First-principles data

PBE+D3(BJ) predicts that a (111)-oriented surface of Au (film thickness 18.8 Å) has a work function of 5.20 eV. Experimentally, it has a work function of 5.26 eV (fcc, single crystal, (111) face). GGA-PBEsol predicts that a (100)-oriented surface of vanadium molybdenum cobalt silicide (VMoCo$_{2}$Si$_{2}$) in Pmn2$_{1}$ (film thickness 5.3 Å) has a density of states within about 0.2 eV of the Fermi level of 1.211 states/eV per atom. GGA-PBE gives Cu2Sb-type MnAlGe in P4/nmm a density of states within about 0.4 eV of the Fermi level of 0.490 states/eV per atom, a spin polarisation near the Fermi level of -32.43 % and a largest spin moment on one atom of 1.794 μB. As measured, it has an ordered moment of 1.7 μB (Cu2Sb type, for Mn, M(I) site). r²SCAN gives hafnium nickel phosphide (HfNi$_{4}$P$_{2}$) in P4$_{2}$/mnm a density of 9.487 g/cm³, a mean distance to the nearest neighbour of 2.290 Å, a lattice constant a of 6.864 Å, a lattice constant c of 3.531 Å and a mean distance from P to its 6 nearest neighbours of 2.242 Å. DFT-LDA gives antimony replacing tin (site 2 of 2) in TiSn$_{2}$S$_{3}$Se$_{3}$ in P3m1 (1 out of 8) (remark: doubtful: the moment doesn't fit the electron count, so bands are partly filled on this k-mesh) a net spin moment of the cell of 0.523 μB and a largest spin moment on one atom of 0.067 μB. GGA-PBEsol predicts that Cu substituting for Ni in PdNiGeSi in P21 (1 in 8) has a substitution energy of 0.98 eV. GGA-PBE predicts that a two-dimensional structure of Pt$_{3}$SSe$_{5}$ in P31m (3-layer stack) (remark: doubtful: so small a gap may close between the k-points) has a theoretical band gap of 0.02 eV. GGA-PBE gives Al$_{2}$In$_{2}$PAs$_{2}$Sb in Cmmm (remark: doubtful: it includes the strain energy of another functional's geometry) a formation energy of -0.02 eV per atom. GGA-PBEsol predicts that vanadium replacing zirconium in hafnium zirconium titanium nitride (HfZrTiN$_{3}$) in P3m1 (1 out of 4) has a density of states within about 0.4 eV of the Fermi level of 0.370 states/eV per atom, a spin polarisation near the Fermi level of 3.79 %, a net spin moment of the cell of 0.976 μB and a largest spin moment on one atom of 1.033 μB. GGA-PBEsol predicts that Pd$_{4}$Te$_{3}$SeS$_{4}$ in P1 has a mean electron effective mass of 0.47 electron masses. HSE06@PBE gives a (11-20)-oriented surface of lanthanum yttrium oxide (LaYO$_{3}$) in P3m1 (film thickness 5.7 Å) an ionization potential of 5.01 eV. GGA-PBEsol predicts that the neutral hydrogen interstitial in hafnium zirconium niobium nitride (HfZr$_{2}$Nb$_{3}$N$_{6}$) in Pm (24-atom simulation cell) has a largest shift of a host atom of 0.020 Å.